{"formula": "vapor-phase ligand metathesis of VOCl3 with AlH3 giving VH(O)Cl2 and AlH2Cl", "xc": "ωB97X-D3(BJ)", "V-Cl distance (reacting bond in the first reactant) [Å]": 2.12, "V-Cl Mayer bond order (reacting bond in the first reactant)": 1.12, "Hirshfeld charge on the V in the first reactant [e]": 0.45, "Al-H distance (reacting bond in the second reactant) [Å]": 1.59, "Al-H Mayer bond order (reacting bond in the second reactant)": 0.95, "Hirshfeld charge on the Al in the second reactant [e]": 0.49}
{"formula": "gaseous VCl⁺", "case": "quartet, cation of: vanadium monochloride", "xc": "ωB97X-D3(BJ)", "V-Cl distance [Å]": 2.126}
{"formula": "gaseous VCl3(SH)", "case": "name: trichloro(sulfanyl)vanadium", "xc": "ωB97X-D3(BJ)", "V-Cl distance (center to ligand) [Å]": 2.129, "V-S distance [Å]": 2.168, "smallest Cl-V-Cl angle [degrees]": 111, "largest Cl-V-Cl angle [degrees]": 115, "smallest Cl-V-S angle [degrees]": 102, "largest Cl-V-S angle [degrees]": 108}